Q: What does ωB97M-V/SMD//B3LYP-D4 with no outer waters give for the [WO$_2$(C$_3$H$_2$O$_4$)(OH)$_2$]²⁻ anion in water (distorted octahedral, singlet, ligand bound by 2 carboxyl O; ligand, in any protonation state: malonate)?
A: The IAO net charge q(W) is 2.04 e, the intrinsic atomic orbital charge on the malonate ligand is -1.53 e, the ⟨q$_{IAO}$(O$_{oxo}$)⟩ is -0.77 e, the average OH ligand charge (IAO) is -0.48 e and the IAO charge on the most positive H is 0.395 e.

Task: estimate the ωB97M-V/SMD//B3LYP-D4 with no outer waters result for [WF$_5$(OH)] in water (singlet state, octahedral geometry).
Answer: IAO net charge q(W) 2.47 e, mean IAO partial charge on the F ligands -0.47 e, q$_{IAO}$(OH ligand) -0.10 e and IAO charge on the most positive H 0.483 e

Q: What does ωB97M-V/SMD//B3LYP-D4 with no outer waters give for aqueous [WO2(C9H6NO)(OH)(H2O)] (distorted octahedral, singlet, ligand bound by 1 phenolic O and 1 ring N; ligand, in any protonation state: 8-hydroxyquinolinate)?
A: The IAO net charge q(W) is 2.03 e, the intrinsic atomic orbital charge on the 8-hydroxyquinolinate ligand is -0.31 e, the q$_{IAO}$(OH ligand) is -0.40 e, the ⟨q$_{IAO}$(O$_{oxo}$)⟩ is -0.72 e, the IAO fragment charge of coordinated H2O is 0.14 e and the IAO charge on the most positive H is 0.438 e.

Task: estimate the ωB97M-V/SMD//B3LYP-D4 with no outer waters result for [WO$_2$(C$_2$H$_3$O$_2$)(OH)$_2$(H$_2$O)]⁻(aq) (distorted octahedral, singlet, ligand bound by 1 carboxyl O; ligand, in any protonation state: acetate).
Answer: IAO net charge q(W) 2.05 e, intrinsic atomic orbital charge on the acetate ligand -0.65 e, IAO fragment charge of coordinated H2O 0.03 e, ⟨q$_{IAO}$(O$_{oxo}$)⟩ -0.76 e, average OH ligand charge (IAO) -0.46 e and IAO charge on the most positive H 0.420 e

Task: estimate the ωB97M-V/SMD//B3LYP-D4 with no outer waters result for aqueous [WO(O2)2(H2O)2] (distorted pentagonal bipyramidal, singlet, ligand bound by 4 O; ligand, in any protonation state: peroxide).
Answer: IAO net charge q(W) 2.06 e, IAO fragment charge averaged over the O$_2$ ligands -0.91 e, mean IAO charge of the aqua ligands 0.20 e, q$_{IAO}$(O$_{oxo}$) -0.63 e and IAO charge on the most positive H 0.463 e

Q: What does ωB97M-V/SMD//B3LYP-D4 with no outer waters give for aqueous [WO2(C2H4O2)(OH)2(H2O)] (distorted octahedral, singlet, ligand bound by 1 carboxyl O, protonated at carboxyl O; ligand, in any protonation state: acetate)?
A: The IAO net charge q(W) is 2.07 e, the intrinsic atomic orbital charge on the acetate ligand is 0.05 e, the average OH ligand charge (IAO) is -0.42 e, the ⟨q$_{IAO}$(O$_{oxo}$)⟩ is -0.72 e, the IAO fragment charge of coordinated H2O is 0.15 e and the IAO charge on the most positive H is 0.437 e.

Q: What does ωB97M-V/SMD//B3LYP-D4 with no outer waters give for aqueous [WO(C4H4O6)(OH)2(H2O)] (distorted octahedral, singlet, ligand bound by 1 alcohol O and 1 carboxyl O, protonated at alcohol O and carboxyl O; ligand, in any protonation state: L-tartrate)?
A: The IAO net charge q(W) is 2.13 e, the intrinsic atomic orbital charge on the L-tartrate ligand is -0.95 e, the average OH ligand charge (IAO) is -0.33 e, the IAO fragment charge of coordinated H2O is 0.08 e, the q$_{IAO}$(O$_{oxo}$) is -0.60 e and the IAO charge on the most positive H is 0.437 e.

Task: estimate the ωB97M-V/SMD//B3LYP-D4 with no outer waters result for [WO$_2$(C$_3$H$_3$O$_4$)(OH)(H$_2$O)] in water (distorted octahedral, singlet, ligand bound by 2 carboxyl O, protonated at carboxyl O; ligand, in any protonation state: malonate).
Answer: IAO net charge q(W) 2.05 e, intrinsic atomic orbital charge on the malonate ligand -0.43 e, ⟨q$_{IAO}$(O$_{oxo}$)⟩ -0.69 e, IAO fragment charge of coordinated H2O 0.15 e, q$_{IAO}$(OH ligand) -0.39 e and IAO charge on the most positive H 0.445 e